We ran DFT-HSE06 on three-coordinated O vacancy next to Ta and La dopants in HfO$_2$ (Δμ(O) = −2.5 eV) and found that its thermal ionization energy of the first trapped electron is 2.09 eV, its first-electron relaxation energy is 1.33 eV, its defect correlation energy U is 0.280 eV and its E$_{binding}$ is 1.17 eV.
We ran DFT-HSE06 on four-coordinate vacancy with Ta and Mg neighbors in Y$_2$O$_3$ (Δμ(O) = −2 eV) and found that its thermal ionization energy of the first trapped electron is 2.57 eV, its first-electron relaxation energy is 1.24 eV, its defect correlation energy U is 0.549 eV and its E$_{binding}$ is 0.868 eV.
We ran VASP (PBEsol, Makov-Payne) on three-coordinated O vacancy next to Ti and Nb dopants in ZrO$_2$ (Δμ(O) = −4 eV) and found that its thermal ionization energy of the first trapped electron is 1.54 eV, its first-electron relaxation energy is 0.724 eV, its optical trap depth E$_{opt}$ for the first electron is 2.27 eV, its defect correlation energy U is 0.539 eV and its E$_{binding}$ is 0.0321 eV.